First-principles data

Task: estimate the r²SCAN+rVV10 result for polar orthorhombic (Pca21) HfO2 with Al on 6.25% of the cation sites and compensating vacancies on 1.56% of the O sites ((001) film at -3% biaxial strain, one quasi-random Hf30Al2O63 cell, uniform polarization reversal through the tetragonal structure) (remark: not checked against measurements).
Answer: switching barrier 89.3 meV per formula unit, energy of the reversed state relative to the start, with the dopants left in place 40.0 meV per formula unit and spontaneous polarization (half the charge switched along c) 54.7 μC/cm²

Task: estimate the r²SCAN result for ruthenium interstitial in amorphous Si3N4 (charge 0, mean over cells) (remark: a learned potential made the glass; the guest binds to a flaw of the glass in some cells).
Answer: Bader charge of Ru (at the start of migration) 0.09 e, net spin moment (at the start of migration) 1.5 μB, distance from Ru to its nearest atom (at the start of migration) 2.09 Å and strain energy of the glass (at the start of migration) 3.46 eV

Q: What does transition-state theory on optB88-vdW//r²SCAN+rVV10 (no better than guessing on published processes) give for the initial uptake of W(CO)6 with no inhibitor on clean W(110) vs. amorphous SiO2 with 4.1 OH/nm² (precursor at 10 Pa) (remark: r2SCAN+rVV10 missed its lab check on sticking probabilities; first steps on ideal surfaces, not a film's selectivity; one patch of a glass that a learned potential made; the slab has a lower form; this approach missed its lab check on selectivity; uptake on W(110) may be too high)?
A: The log10 of the uptake rate on W(110) over that on SiO2 (150 °C) is 9.5, the log10 of the uptake rate on W(110) over that on SiO2 (250 °C) is 8.5 and the log10 of the uptake rate on W(110) over that on SiO2 (350 °C) is 7.9.

Task: estimate the RPBE//rev-vdW-DF2 result for the reaction AlH3(N(CH3)3)* → AlH2(N(CH3)3)* + H* on Al/Ni-terminated NiAl(110) (remark: this method puts whole depositions too far uphill).
Answer: reaction energy (each species adsorbed separately) -0.11 eV

Q: What does HSE give for substitutional N on the O site in amorphous Ga-Zn-O (Ga:Zn = 5:1) (at an O site originally bonded to Ga at 1.90 Å, Ga at 1.92 Å, Zn at 2.01 Å, Zn at 2.12 Å, Fermi level at the conduction band minimum, against ½N2 and ½O2) (remark: a learned potential made the glass; not checked against measurements, and a related check on crystals missed; one site in one model)?
A: The formation energy (charge +1) is 6.26 eV and the formation energy (charge -1) is 3.16 eV.

Q: What does r²SCAN+rVV10 give for SiH(NMe2)3 adsorbed on hydroxylated α-Al2O3(0001), with 15.3 bridging OH per nm² (coverage 0.73 per nm², intact)?
A: The deformation energy of the surface is 0.07 eV, the deformation energy of the adsorbate is 0.38 eV, the interaction energy of the deformed adsorbate and surface is -1.32 eV and the nonlocal dispersion term of the adsorption energy is -0.61 eV.

Task: estimate the LAK result for NiSi2 [Fm-3m] (r2SCAN structure).
Answer: product ρλ of resistivity and mean free path (constant mean free path) 14.3 ×10⁻¹⁶ Ω m²

Task: estimate the r²SCAN result for a C interstitial defect (C_{i}) in m-HfO2 (charge +2).
Answer: Bader charge of O (mean over 2 atoms 1.3 Å from the defect's centre) -1.31 e, Bader charge of Hf (one atom 2.3 Å from the defect's centre) 2.63 e, Bader charge of O (one atom 2.4 Å from the defect's centre) -1.32 e, Bader charge of O (mean over 2 atoms 2.5 Å from the defect's centre) -1.27 e, Bader charge of Hf (one atom 2.6 Å from the defect's centre) 2.61 e and Bader charge of O (one atom 2.7 Å from the defect's centre) -1.35 e

Task: estimate the ωB97M-V//ωB97X-D3(BJ) result for the dipolar dissociation (DD) channel e⁻ + GaFCl2 → F⁻ + [GaCl2]⁺ + e⁻ (gas phase) (remark: not checked against measurements).
Answer: thermochemical threshold energy at 0 K 9.93 eV

Q: What does r²SCAN give for a vanadium-for-Si substitution in 4H-SiC (on the 2a site with 4 C neighbours at a mean 1.88 Å)?
A: The distance from the V atom to its nearest neighbour, C (charge 0) is 1.96 Å, the displacement of the V atom from the lattice site (charge 0) is 0.05 Å, the distance from the V atom to its nearest neighbour, C (charge -1) is 2.02 Å and the displacement of the V atom from the lattice site (charge -1) is 0.08 Å.

Q: What does optB88-vdW//rev-vdW-DF2 give for the decomposition CH3CH(CH2)NCHCNC* → CH3C(CH2)NCHCNC* + H* over Ni-terminated δ-Ni2Si(100), indexed with b < a < c (remark: not checked against measurements)?
A: The reaction energy (each species adsorbed separately) is 0.01 eV.

Task: estimate the ωB97M-V/SMD//B3LYP-D4 result for the third intermediate in the aqueous cleavage of the Si-N bond of Si(NH2)(OH)2-NHSiH3 (a cluster model of silicon nitride) by HF (3 further explicit waters, etchant at 1 mol/L, associative path; at this point: adduct).
Answer: Si-N Wiberg bond order (bond to the leaving group) 0.39, intrinsic atomic orbital charge on the central Si 1.86 e, intrinsic atomic orbital charge on the leaving N -0.93 e and Si-F Wiberg bond order (new bond) 0.56

Q: What does r²SCAN+rVV10 give for a 5-atom W cluster on Ru(0001) (unreacted with the surface) (remark: this method missed its lab check)?
A: The energy of the heaped or upright form less the flat-lying form is 0.92 eV.

Task: estimate the dielectric-dependent r²SCAN hybrid on r²SCAN geometries result for the 90° Shockley partial in BAs [F-43m] (Burgers vector 1/6⟨112⟩, line along ⟨110⟩, glide plane (111), core structure: glide set, with the double-period reconstruction, dipole array with cores 17 Å apart) (remark: not checked against measurements).
Answer: line energy (core, elastic and stacking fault parts, mean of the As and B cores) 0.938 eV/Å

Task: estimate the transition-state theory on rev-vdW-DF2//r²SCAN+rVV10 result for the reaction Mo(PhEt)2 → C16H19Mo* + H* (by C-H scission; Mo(PhEt)2 = bis(ethylbenzene)molybdenum) at a full inhibitor layer of 3-hexyne (bound by hexyne → C6H9* + ½ H2; 3.4 per nm²) on clean W(110) (1.48 nm² cell, gas at 10 Pa) (remark: not checked against measurements; a structure isn't fully relaxed; assumes that the H is carried off; with estimated vibrations).
Answer: log10 of the net rate per site in s⁻¹, ignoring competing reactions (150 °C) -15.2, log10 of the net rate per site in s⁻¹, ignoring competing reactions (250 °C) -12.9 and log10 of the net rate per site in s⁻¹, ignoring competing reactions (350 °C) -11.3

Task: estimate the scalar-relativistic r²SCAN result for an isolated pair of neutral B and Zr atoms (lowest electronic state found, spin-unrestricted).
Answer: expectation value of S² (1.5 Å apart) 0.75, expectation value of S² (1.6 Å apart) 0.76 and expectation value of S² (1.8 Å apart) 3.77

Task: estimate the HSE06 on r²SCAN geometries result for Ga substituting for Al at a c-type threading screw dislocation (TSD) in AlN [P6_3mc, hexagonal] (Burgers vector [0001], line along [0001], lowest core structure found, one defect per 10.0 Å of line) (remark: the same calculation in r2SCAN missed its lab check in Si).
Answer: binding energy to the dislocation (positive if they attract, Fermi level 1.8 eV above the valence band) 0.27 eV and binding energy to the dislocation (positive if they attract, Fermi level 3.94 eV above the valence band) 0.74 eV

Task: estimate the r²SCAN result for an O atom (bonded to 1 In, 1 Ga and 1 Zn at 1.83 to 2.13 Å) in low-density amorphous InGaZnO4 (5.24 g/cm³) (defect-free, quenched sample 3) (remark: such values missed their lab check; a learned potential made the glass).
Answer: quadrupole coupling C_Q of ¹⁷O 4.70 MHz and field-gradient asymmetry η 0.28

Q: What does r²SCAN+rVV10 give for tetragonal (P42/nmc) ZrO2 with Ca on 3.12% of the cation sites and compensating vacancies on 1.56% of the O sites (stress-free, one quasi-random Zr31CaO63 cell)?
A: The mean Born effective charge of Ca is 2.54 e, the mean Born effective charge of Zr is 5.42 e and the mean Born effective charge of O is -2.71 e.

Q: What does LAK on r²SCAN geometries give for an O atom (bonded to 1 In and 3 Zn; 3.02 Å from the defect) at interstitial H (charge +1; as a hydroxyl; nearest metals Zn at 2.5 Å, Zn at 2.5 Å, Zn at 2.6 Å, Zn at 2.7 Å and Zn at 2.8 Å) in amorphous InZnO_x (In/Zn = 1/5) (remark: such values missed their lab check; a learned potential made the glass; includes a lasting rearrangement of the glass; the sign means little, as η is near 1)?
A: The quadrupole coupling C_Q of ¹⁷O is 2.23 MHz.

Task: estimate the r²SCAN+rVV10 result for the band of the rock of CH3 bonded to C (mixed with the rock of CH2 bonded to C and N; the 4th highest in wavenumber of 4 such; 2 modes per cell) at the reacting site after the step Hf(NEtMe)4 → Hf(NEtMe)3* + NEtMe* on bare α-quartz SiO2(0001), closed by siloxane bridges (1.4 nm² cell) (remark: not checked against measurements; the product may have lower forms).
Answer: infrared intensity (per cell, field normal to the surface) 2.4 km/mol

Task: estimate the rev-vdW-DF2 result for the reaction Co(tmeda)Cl2* → Co(CH3N(CH2)CH2CH2N(CH3)CH3)Cl2* + H* on Al/Co-terminated CoAl(110) (tmeda: tetramethylethylenediamine) (remark: this method missed its lab check).
Answer: activation barrier from the adsorbed reactant 0.60 eV and energy of the transition state relative to the gas-phase reactant -1.45 eV

Task: estimate the HSE result for H_i in a-In-Ga-O (In:Ga = 1:2) (180-atom sample no. 4) (remark: a learned potential made the glass; the activation energy is too high, to judge by measurements).
Answer: long-range migration barrier from the deepest site (charge +1) 1.59 eV

Q: What does ωB97X-D3(BJ) give for gaseous NiF(acac)⁺ (doublet, cation of: (acetylacetonato)fluoronickel) (remark: a ground state's spin is unsure)?
A: The Hirshfeld charge on the Ni atom is 0.59 e, the Hirshfeld charge on the F atom is -0.28 e, the Hirshfeld charge on the acetylacetonato ligand is 0.69 e, the Hirshfeld spin population on the Ni atom is 1.69, the Hirshfeld spin population on the F atom is 0.18 and the Hirshfeld spin population on the acetylacetonato ligand is -0.87.

Q: What does TASK give for CaPt5 [P6/mmm] (remark: not checked against measurements)?
A: The product ρλ of resistivity and mean free path (constant mean free path, along a) is 14.8 ×10⁻¹⁶ Ω m², the product ρλ of resistivity and mean free path (constant mean free path, along c) is 8.56 ×10⁻¹⁶ Ω m² and the product ρλ of resistivity and mean free path (constant mean free path, averaged over directions) is 11.9 ×10⁻¹⁶ Ω m².

Q: What does B2GP-PLYP-D3(BJ)//ωB97X-D3(BJ) give for the gas-phase dissociation 1-C4H8 → CH3CHCHCH2 + H (parent molecule: 1-butene) (remark: not checked against measurements)?
A: The bond dissociation energy at 0 K is 3.48 eV.

Task: estimate the r²SCAN-D4/SMD//B3LYP-D4 result for the cleavage of the W–O bond by HF in water for the WO2(OH)-OWO2OH cluster model of WO3 (3 further explicit waters, etchant at 1 mol/L, a path on which the metal first binds the new group) (remark: this method missed its lab check; the change with temperature is unreliable; the metal has fewer neighbors than in many solids, so may react far more easily than its film; the metal may hold too few waters; ωB97M-V's barriers on metals are below measured ones; forms with a further bridge, which can be much lower, were left out).
Answer: log10 of the Eyring rate per bond in s⁻¹ (80 °C, 1 mol/L of etchant) 6.9

Q: What does scalar-relativistic r²SCAN give for an isolated pair of neutral He and Ca atoms (lowest electronic state found, the interaction energy over the bare nuclei's repulsion) (remark: not checked against measurements)?
A: The screening function (0.05 Å apart) is 0.711, the screening function (0.07 Å apart) is 0.635, the screening function (0.1 Å apart) is 0.542, the screening function (0.125 Å apart) is 0.479, the screening function (0.15 Å apart) is 0.429 and the screening function (0.2 Å apart) is 0.354.

Task: estimate the r²SCAN result for polar orthorhombic (Pca21) Hf0.25Zr0.75O2 (stress-free, one quasi-random Zr24Hf8O64 cell, uniform polarization reversal with the polar and spacer layers swapping roles) (remark: not checked against measurements).
Answer: spontaneous polarization (half the charge switched along c) 51.8 μC/cm²

Task: estimate the r²SCAN+rVV10 result for the reaction Hf-N-H* + SiH2Cl2 → Hf-N-SiH2Cl* + HCl (next cycle's ligand exchange; following N-H* + HfCl4 → N-HfCl3* + HCl and then N-HfCl3* + NH3 → N-HfCl2(NH2)* + HCl and then N-HfCl2(NH2)* + NH3 → N-HfCl(NH2)2* + HCl and then N-HfCl(NH2)2* + NH3 → N-Hf(NH2)3* + HCl; the grafted Hf is bonded to one N and two NH2 of the surface) on β-Si3N4(0001) with 6.0 NH2 and 6.0 NH per nm² (1.50 nm² cell) (remark: other bonds change too).
Answer: zero-point correction to the reaction energy (from the separated reactants to the separated products) -0.12 eV

Task: estimate the HSE result for substitutional Tc (TcSi) in diamond cubic Si (in its lowest form at each charge).
Answer: isotropic principal value of the elastic dipole (positive if it expands the crystal) (charge +1, Fermi level at the valence band top) 1.9 eV

Task: estimate the r²SCAN+rVV10 result for Ca-doped tetragonal (P42/nmc) ZrO2 with Ca on 3.12% of cation sites and compensating vacancies on 1.56% of O sites (clamped to the polar phase's (111) plane at -1% biaxial strain, in its own lowest orientation, one quasi-random Zr31CaO63 cell).
Answer: mean Bader charge of Ca 1.58 e, mean Bader charge of Zr 2.69 e and mean Bader charge of O -1.35 e